{"formula": "AuAg3(11-20)", "sg": "#166", "case": "7.4 Å slab", "xc": "PBE", "remark": "doubtful: the k-mesh, or the interpolation on it, may be too coarse", "density of states within about 0.2 eV of the Fermi energy [states/eV per atom]": 0.316}
{"formula": "MgSb2(001)", "sg": "#11", "case": "8.4 Å slab", "xc": "PBE", "theoretical band gap E_g [eV]": 0.00}
{"formula": "fluorite CdF2(110)", "sg": "#225", "case": "9.7 Å slab", "lab value": "CdF2 (Fm-3m): ionisation energy = 11.7 eV (photoemission threshold, Ar-sputtered and annealed surface, UPS)", "xc": "HSE06@PBE", "ionisation energy [eV]": 9.07}
{"formula": "HfSnO4", "sg": "C2/m", "xc": "PBEsol", "mean nearest-neighbour (NN) distance of tin for a coordination number of 6 [Å]": 2.069}